Relaxed structures from a DFT study of S on Zn's site in ZnS (F-43m)

They can include metastable forms, forms that only their symmetry keeps from distorting, and reference structures, such as a clean host or a free molecule. Many lattices were held, and may come from another functional. Learned potentials proposed many of the starting structures, and made any amorphous part.

A supercell with the defect (33 S and 31 Zn atoms, charge +2), relaxed in r2SCAN:
64
Lattice="0 10.7803 0 -10.7803 0 0 0 0 10.7803" pbc="T T T"
Zn -10.735 0.011 0.047
Zn -5.38 0.013 0.036
Zn -8.116 2.711 0.029
Zn -8.088 8.083 0.006
Zn -2.679 8.065 0.002
S -4.037 1.376 1.343
S -1.331 4.02 1.318
S -6.764 4.087 1.321
S -9.434 6.746 1.336
S -4.016 6.682 1.278
S -6.701 9.421 1.35
S -1.308 9.424 1.307
S -9.371 1.329 1.397
Zn -2.597 0.068 2.586
Zn -5.349 2.812 2.578
Zn -2.652 5.407 2.635
Zn -5.349 8.012 2.614
Zn -10.74 2.707 2.658
Zn -8.08 5.446 2.697
Zn -10.765 8.085 2.686
Zn -8.078 10.67 2.699
S -3.738 9.247 3.767
S -1.301 1.342 4.018
S -6.781 1.56 3.987
S -9.438 4.074 4.01
S -4.068 4.119 4.003
S -1.281 6.674 4.009
S -6.73 6.792 4.041
S -9.425 9.421 4.068
Zn -2.445 2.976 5.052
Zn -10.734 0.014 5.399
S -5.29 1.006 5.398
Zn -8.187 2.797 5.436
Zn -0.002 5.35 5.397
Zn -5.388 5.476 5.389
Zn -8.137 8.04 5.439
Zn -2.596 7.99 5.353
S -5.24 9.804 5.421
S -9.433 1.376 6.743
S -1.389 4.021 6.749
S -6.76 4.113 6.706
S -9.484 6.687 6.747
S -4.047 6.798 6.727
S -1.32 9.42 6.694
S -6.997 9.29 7.005
Zn -0.003 2.695 8.082
Zn -8.137 5.417 8.12
Zn -2.722 5.437 8.054
Zn -5.447 8.031 8.147
Zn -10.765 8.06 8.095
Zn -8.192 0.048 8.178
Zn -5.723 2.969 8.335
Zn -2.393 10.441 8.383
S -1.328 1.348 9.445
S -9.452 4.026 9.435
S -4.022 4.019 9.381
S -1.356 6.728 9.414
S -4.081 9.419 9.449
S -6.759 1.338 9.47
S -6.757 6.689 9.477
S -9.475 9.421 9.476
Zn -2.696 2.693 10.774
Zn -5.377 5.36 10.757
Zn 0.001 5.4 10.776

A supercell with the defect (33 S and 31 Zn atoms, charge +2), relaxed in HSE06:
64
Lattice="0 10.7803 0 -10.7803 0 0 0 0 10.7803" pbc="T T T"
Zn -5.381 0.014 0.025
Zn -8.124 2.71 0.033
Zn -8.092 8.078 0.002
Zn -10.748 0.017 0.063
S -4.049 1.383 1.342
S -1.329 4.016 1.322
S -6.775 4.098 1.317
S -9.437 6.745 1.342
S -4.014 6.677 1.277
S -6.699 9.416 1.345
S -1.327 9.424 1.324
S -9.371 1.327 1.411
Zn -2.598 0.1 2.581
Zn -5.361 2.827 2.57
Zn -2.652 5.401 2.635
Zn -5.373 7.985 2.599
Zn -10.738 2.709 2.67
Zn -8.085 5.45 2.709
Zn -10.762 8.087 2.689
Zn -8.076 10.654 2.7
S -3.733 9.234 3.763
S -1.306 1.345 4.029
S -6.751 1.54 3.995
S -9.427 4.062 4.023
S -4.074 4.12 4.002
S -1.278 6.666 4.008
S -6.735 6.795 4.054
S -9.43 9.42 4.073
Zn -2.461 2.971 5.065
S -5.218 0.996 5.32
S -5.141 9.791 5.32
Zn -10.732 0.016 5.404
Zn -8.173 2.775 5.447
Zn -10.772 5.347 5.406
Zn -5.388 5.472 5.392
Zn -2.574 7.964 5.379
Zn -8.117 8.075 5.465
S -6.751 4.099 6.709
S -9.477 6.693 6.746
S -4.057 6.803 6.733
S -1.321 9.421 6.697
S -9.445 1.377 6.754
S -1.399 4.026 6.753
S -6.983 9.351 6.983
Zn -0.012 2.701 8.084
Zn -8.133 5.414 8.114
Zn -2.731 5.442 8.06
Zn -10.758 8.058 8.099
Zn -5.479 8.069 8.119
Zn -8.209 0.029 8.184
Zn -5.719 2.951 8.34
Zn -2.403 10.449 8.38
S -1.334 1.35 9.449
S -9.454 4.027 9.435
S -4.024 4.017 9.384
S -1.359 6.729 9.416
S -4.084 9.418 9.447
S -6.773 1.333 9.478
S -6.757 6.696 9.465
S -9.495 9.42 9.498
Zn -5.384 5.367 10.747
Zn -2.698 2.696 10.775
Zn 0.001 5.402 10.776
Zn -2.685 8.068 10.777

A supercell with the defect (33 S and 31 Zn atoms, charge +2), relaxed in PBEsol:
64
Lattice="0 10.7803 0 -10.7803 0 0 0 0 10.7803" pbc="T T T"
Zn -10.732 0.011 0.044
Zn -5.376 0.011 0.036
Zn -8.116 2.713 0.03
Zn -8.086 8.083 0.011
Zn -2.672 8.06 0.008
S -4.035 1.376 1.34
S -1.332 4.023 1.315
S -6.763 4.09 1.319
S -9.433 6.745 1.336
S -4.016 6.684 1.282
S -1.303 9.424 1.307
S -9.373 1.332 1.394
S -6.701 9.419 1.35
Zn -2.601 0.061 2.587
Zn -5.354 2.807 2.576
Zn -2.653 5.406 2.635
Zn -5.344 8.018 2.622
Zn -10.741 2.712 2.656
Zn -8.076 5.448 2.696
Zn -10.764 8.084 2.685
Zn -8.081 10.671 2.696
S -3.744 9.251 3.772
S -1.294 1.341 4.009
S -6.804 1.566 3.966
S -9.443 4.084 4.006
S -4.068 4.115 3.999
S -1.287 6.681 4.008
S -6.726 6.791 4.042
S -9.427 9.419 4.068
Zn -2.422 2.99 5.037
Zn -10.737 0.014 5.401
S -5.325 1.001 5.397
Zn -8.193 2.8 5.424
Zn -0.003 5.362 5.395
Zn -5.384 5.47 5.389
Zn -8.141 8.035 5.432
Zn -2.604 8 5.351
S -5.275 9.791 5.437
S -9.432 1.376 6.74
S -1.379 4.031 6.748
S -6.763 4.11 6.702
S -9.479 6.689 6.749
S -4.047 6.798 6.726
S -1.312 9.412 6.698
S -6.992 9.278 7.004
Zn -0.001 2.693 8.078
Zn -8.135 5.41 8.116
Zn -2.719 5.439 8.053
Zn -10.759 8.059 8.099
Zn -8.191 0.05 8.172
Zn -5.441 8.02 8.155
Zn -5.735 2.985 8.354
Zn -2.378 10.423 8.399
S -1.322 1.348 9.447
S -9.451 4.025 9.434
S -4.02 4.028 9.387
S -1.351 6.728 9.415
S -6.763 1.335 9.475
S -6.762 6.686 9.478
S -9.466 9.421 9.474
S -4.078 9.408 9.458
Zn -2.695 2.691 10.773
Zn -10.777 5.4 10.774
Zn -5.375 5.365 10.76

A supercell with the defect (33 S and 31 Zn atoms, charge +2), relaxed in RPBE:
64
Lattice="0 10.7803 0 -10.7803 0 0 0 0 10.7803" pbc="T T T"
Zn -10.733 0.023 0.042
Zn -5.376 0.014 0.035
Zn -8.111 2.708 0.024
Zn -8.085 8.088 0.011
S -4.038 1.38 1.339
S -1.332 4.018 1.311
S -6.766 4.085 1.322
S -9.435 6.747 1.335
S -4.017 6.683 1.275
S -1.305 9.425 1.3
S -9.36 1.327 1.406
S -6.696 9.422 1.352
Zn -2.595 0.071 2.577
Zn -5.354 2.807 2.583
Zn -2.651 5.404 2.632
Zn -5.336 8.025 2.626
Zn -10.746 2.707 2.66
Zn -8.075 5.453 2.697
Zn -10.765 8.089 2.684
Zn -8.059 10.67 2.718
S -3.742 9.273 3.781
S -1.304 1.338 4.019
S -6.756 1.549 4.016
S -9.44 4.08 4.003
S -4.074 4.12 4.003
S -1.281 6.673 4.007
S -6.727 6.801 4.04
S -9.426 9.421 4.071
Zn -2.493 2.93 5.078
Zn -2.599 7.994 5.345
Zn -10.737 0.017 5.4
Zn -8.186 2.802 5.424
Zn -0.015 5.338 5.403
Zn -5.386 5.479 5.385
Zn -8.138 8.039 5.437
S -5.266 1.029 5.467
S -5.226 9.813 5.493
S -9.433 1.382 6.736
S -6.758 4.116 6.696
S -9.487 6.686 6.747
S -4.047 6.802 6.726
S -1.325 9.426 6.686
S -1.408 4.007 6.75
S -6.985 9.3 7.003
Zn -0.009 2.694 8.076
Zn -8.137 5.407 8.118
Zn -2.722 5.439 8.052
Zn -10.771 8.069 8.09
Zn -8.2 0.062 8.178
Zn -5.448 8.013 8.159
Zn -5.694 2.928 8.284
Zn -2.429 10.469 8.347
S -1.334 1.348 9.434
S -9.455 4.02 9.433
S -4.018 4.005 9.361
S -1.356 6.729 9.41
S -4.089 9.422 9.442
S -6.751 1.332 9.464
S -6.764 6.679 9.484
S -9.472 9.421 9.472
Zn -5.367 5.343 10.75
Zn -2.697 2.692 10.766
Zn -10.779 5.402 10.772
Zn -2.68 8.07 10.776
